ordered Ga₁.₅Al₀.₅S₃ [Cm] was studied in SevenNet-0 (machine-learned potential), where its bulk modulus equals 65 GPa.

Cu₂HN [R3m] was studied in PET-MAD-S 1.6 (machine-learned potential), where its ΔHf equals 0.6 eV/atom.

Sr₂ZrSnO₆ [C2/m] (-0.75% biaxial strain in the (001) plane) was studied in DFT (PBE), where its electron effective mass equals 0.49 m₀.

V₂NbMoO₈ [Cmmm] (-0.8% uniaxial strain along [001]) was studied in DFT (PBEsol), where its unit-cell parameter a equals 6.597 Å, its lattice parameter b equals 6.726 Å, its c-axis length equals 5.659 Å, its volumetric mass density equals 5.538 g cm⁻³, its mean nearest-neighbour distance equals 1.939 Å and its d_min(V–first shell) equals 1.926 Å.

Within DFT-LDA, GaAlAsSb [Pmm2] is found to have a softest optical mode frequency at q = 0 (negative if unstable) of 64.80 cm⁻¹.

SiC₇ [P-43m] (+2% biaxial strain in the (001) plane) was studied in non-SCC DFTB+LJ (tight binding), where its mean atomic volume equals 8 Å³/atom.

Ti₃InN₄ [Pm-3m] was studied in DFT (PBE), where its Hill-averaged Poisson ratio equals 0.255, its polycrystalline P-wave velocity equals 8.254 km s⁻¹, its polycrystalline transverse sound velocity equals 4.733 km s⁻¹ and its Debye characteristic temperature from elastic data equals 714.5 K.

Sb4Ga3BN8 [Pm] was studied in PET-OMat-S (machine-learned potential), where its softest optical mode frequency at q = 0 (negative if unstable) equals -343.1 cm⁻¹.

Zn₂SnSiO₆ [R3] (+2% biaxial strain in the (0001) plane) was studied in rigid-ion Morse (force field), where its strain energy Es equals 10.39 meV per atom and its mean in-plane normal stress in the tension-positive convention equals 7.922 GPa.

Within PBE+D3(BJ), a freestanding sheet of InSe (+3% biaxial strain in its plane) (remark: without LO-TO splitting) is found to have a top zone-centre optical mode of 214 cm⁻¹.

Within r2SCAN meta-GGA, BaHfCr₂O₇ [Imma] is found to have a volumetric mass density of 6.727 g cm⁻³, a mean nearest-neighbour distance of 1.981 Å, a unit-cell parameter a of 6.762 Å, a lattice parameter b of 7.317 Å, a c-axis length of 10.61 Å and a mean bond length between the Cr site and its 6 nearest neighbours of 1.960 Å.

GeSi2N4 [Cc] (-3% biaxial strain in the (001) plane) was studied in GFN1-xTB (tight binding), where its electron effective mass equals 0.71 m₀.

tetragonal LaC2 [I4/mmm] (at 6 GPa) was studied in DFT (PBE), where its unit-cell parameter a equals 3.858 Å, its c-axis length equals 6.491 Å, its volumetric mass density equals 5.601 g cm⁻³, its mean nearest-neighbour distance equals 1.729 Å, its d_min(C–first shell) equals 1.294 Å and its maximum first-shell C–neighbour separation r_max equals 1.294 Å. When LaC2 (body-centred tetragonal, I4/mmm) at ambient pressure is measured, a = 3.94, c = 6.572 Å. When LaC2 (α, tetragonal, I4/mmm) at ambient pressure is measured, the density is 5.35 g/cm³ (X-ray).

Within PBEsol+D3(BJ), ordered InP₀.₂₅As₀.₇₅ [Amm2] is found to have a computed bandgap energy of 0.0 eV.

Within r2SCAN meta-GGA, Li₂RuAl [F-43m] is found to have a softest optical mode frequency at q = 0 (negative if unstable) of 251.3 cm⁻¹.

YSc₂N₃ [P-3m1] (+1% uniaxial strain along [0001]) was studied in DFT (PBEsol), where its softest optical mode frequency at q = 0 (negative if unstable) equals 149.9 cm⁻¹.

NaAgClBr [R3m] was studied in DFT (PBE), where its mean atomic volume equals 24 Å³/atom.

ZnAl2ZrN4 [Pm] was studied in DFT (PBEsol) (remark: doubtful), where its mh* (harmonic average over directions) equals 2.268 m₀.

YScAlN3 [Imm2] was studied in DFT (PBE), where its computed bandgap energy equals 0.5 eV.

Within DFT-LDA, rock salt AlN (remark: doubtful: it includes the strain energy of another functional's geometry) is found to have an energy difference ΔE with respect to the wurtzite phase of 97.48 meV per atom.

Sr₂TiCoO₆ [P4/mmm] (+4.5% uniaxial strain along [001], other dimensions held) was studied in DFT (PBEsol), where its computed bandgap energy equals 0.0 eV.

WC-type MoN [P-6m2] (-3% biaxial strain in the (0001) plane) was studied in r2SCAN meta-GGA, where its computed bandgap energy equals 0.0 eV. When unstrained MoN (hexagonal, ordered, P63mc) is measured, the band gap is 0 eV (a metal, no gap).

Within DFT-LDA, Tl₂OsBr₆ [Fm-3m] is found to have a density of states within about 0.2 eV of the Fermi energy of 0.649 states/eV per atom, a spin polarisation in the vicinity of the Fermi level of -36.47 % and a maximum local spin moment of 1.163 μB.

Within DFT-LDA, PtGe₂ [Cmce] (remark: without LO-TO splitting) is found to have a top zone-centre optical mode of 248 cm⁻¹.

ordered Ge₀.₂₅Si₀.₇₅O₂ [C2/m] (-1% uniaxial strain along [001]) was studied in SevenNet-l3i5 (machine-learned potential), where its strain energy Es equals 0.707 meV per atom and its uniaxial stress σ (positive in tension) equals -2.698 GPa.

I-AuBr was studied in PBE+D3(BJ), where its ΔHf equals -0.2 eV/atom. In experiments on AuBr (phase not stated), the formation enthalpy is -3.34 kcal/mol (298.15 K).

Within DFT (PBEsol), ordered Sn₀.₄Ge₀.₂Si₀.₄ [R3m] is found to have a ΔHf of 0.1 eV/atom.

Mg6ZnS7 [R-3m] was studied in DFT (PBEsol), where its ΔHf equals -1.4 eV/atom.

WMoS3Se [P3m1] (-3% biaxial strain in the (0001) plane) was studied in PBE+D3(BJ), where its strain energy Es equals 29.52 meV per atom and its mean in-plane normal stress in the tension-positive convention equals -9.264 GPa.

Within DFT (PBEsol), ZrWO₅ [I4mm] is found to have a mean atomic volume of 19 Å³/atom.

Mo₆CaS₈ [R-3] was studied in DFT (PBE), where its mean atomic volume equals 19 Å³/atom.

PtS₂ [Pa-3] was studied in r2SCAN+D3(BJ), where its bulk modulus equals 153 GPa.